Nb4Ta5 (Fmmm), uniaxial strain ε = -0.75% along [010] | DFT-PBEsol | volume: 18 Å^3/atom
Bi2ClO4Tm (P4/mmm) | DFT (r2SCAN) | DOS near EF (about ±0.2 eV): 0.647 states/eV per atom | spin polarization ratio near the Fermi energy: -100 % | largest atomic spin magnetic moment: 1.864 μB
C10H10Br4N2Pt (C2/m), +1.5% shear deformation between [001] and [010] | rVV10 | calculated band gap: 0.6 eV
AlB2 (P6/mmm) | HSE12 | volume: 8 Å^3/atom